First-principles data

[HSE06] monoclinic HfO2, point defect Rh_Hf, charge -2, spin 1/2, about C1 symmetry, nucleus: Hf with 7 O at 1.98 to 2.25 Å, 3.25 Å from the atom with the most spin: Voronoi spin population of the atom = 0.000 electrons
[transition-state theory on RPBE//r²SCAN+rVV10] OH-terminated α-cristobalite SiO2(101) with 4.9 OH nm⁻² as single silanols, reaction Mg-O-H* + AlMe3 → Mg-O-AlMe2* + CH4 (next cycle's ligand exchange; following O-H* + MgCp2 → O-Mg(C5H5)* + CpH and then O-Mg(C5H5)* + H2O → O-Mg(OH)* + CpH; the grafted Mg is bonded to two O and one OH of the surface), periodic cell with a 1.63 nm² cross section (remark: r2SCAN+rVV10 missed its lab check on barriers; other bonds change too; the reference surface relaxed to a lower form; the starting fragment isn't quite the equation's; the surface rearranged as it relaxed): log10 surface reaction rate constant (s⁻¹, from the adsorbed state, 100 °C) = -0.6, log10 surface reaction rate constant (s⁻¹, from the adsorbed state, 200 °C) = 2.2, log10 surface reaction rate constant (s⁻¹, from the adsorbed state, 300 °C) = 4.1, log10 surface reaction rate constant (s⁻¹, from the adsorbed state, 400 °C) = 5.4